DFT results

We ran HSE06 on a F atom occupying an O lattice site neighboring a Nb atom occupying a Hf lattice site in m-hafnium oxide (net charge +1, electron spin 1/2, host O site with 3 bonds to Hf averaging 2.08 Å, symmetry close to C1) and found that its summed spin population Σρ(F) is 0.03 electrons, its summed spin population Σρ(Hf) is 0.02 electrons, its summed spin population Σρ(Nb) is 0.79 electrons and its summed spin population Σρ(O) is 0.16 electrons.